We ran r²SCAN on La4CuIn12 (Im-3m) and found that its ω_p is 3.70 eV, its r.m.s. Fermi speed is 5.24 ×10⁵ m/s and its product of resistivity and mean free path is 21.2 ×10⁻¹⁶ Ω m².

We ran r²SCAN on Pt2CuAu (C2/m) and found that its ω_p is 6.57 eV, its r.m.s. Fermi speed is 7.59 ×10⁵ m/s, its product of resistivity and mean free path is 8.90 ×10⁻¹⁶ Ω m², its lowest free-carrier plasma energy is 5.43 eV, its largest principal plasma frequency is 7.47 eV and its figure of merit ρλ along the optimal transport axis is 6.94 ×10⁻¹⁶ Ω m².

We ran r²SCAN on Y8GeP3S4 (R-3m, no. 166) and found that its ω_p is 4.55 eV, its r.m.s. Fermi speed is 8.26 ×10⁵ m/s, its product of resistivity and mean free path is 19.8 ×10⁻¹⁶ Ω m², its lowest free-carrier plasma energy is 4.46 eV, its largest principal plasma frequency is 4.59 eV and its figure of merit ρλ along the optimal transport axis is 19.6 ×10⁻¹⁶ Ω m².

We ran r²SCAN on the Ti-Cr-Pt compound TiCrPt6 (P4/mmm, no. 123) and found that its ω_p is 3.91 eV, its r.m.s. Fermi speed is 3.28 ×10⁵ m/s, its product of resistivity and mean free path is 12.3 ×10⁻¹⁶ Ω m², its lowest free-carrier plasma energy is 3.66 eV, its largest principal plasma frequency is 4.03 eV and its figure of merit ρλ along the optimal transport axis is 11.7 ×10⁻¹⁶ Ω m².